DFT results

PET-OMat-S (machine-learned potential) run on Sc6Al2CO [Fm-3m], Si substituting for Al, 1 in 8 finished: energy of substitution = -0.23 eV
DFT (r2SCAN) run on Fr3K2AgSb2 [R-3m, rhombohedral], phosphorus-on-antimony substitution (PSb), substituted fraction x = 1/8 finished: energy of substitution = 0.83 eV
HSE12 run on V [Im-3m, cubic], (111) surface plane, 12.0 Å thick film (remark: doubtful: it includes the strain energy of another functional's geometry) finished: surface energy σ = 2.85 J/m^2 [observed: V (bcc, Im-3m): mean surface energy 2.5 J/m²]
MS0 run on InSe2, neutral vacancy on the indium sublattice (VIn) in a sheet, supercell of 24 atoms finished: calculated width of the largest electronic gap close to EF = 0.683 eV, calculated E_LUMO − E_HOMO = 0.000 eV